With r²SCAN, we obtain for Mo on Al's site in Ga7AlAs8 in F-43m (an ordered alloy) (remark: this charge state isn't settled) a d_min(Mo–As), q = 0 of 2.49 Å and a displacement of Mo from the lattice site in charge state 0 of 0.07 Å.

With DD-RSH-CAM, we obtain for Mo on Al's site in Al2SbAs in P-4m2 (an ordered alloy) a d_min(Mo–As), q = +1 of 2.49 Å, a displacement of Mo from the lattice site in charge state +1 of 0.12 Å, a d_min(Mo–As), q = 0 of 2.53 Å, a displacement of Mo from the lattice site in charge state 0 of 0.31 Å, a d_min(Mo–As), q = -1 of 2.57 Å and a displacement of Mo from the lattice site in charge state -1 of 0.22 Å.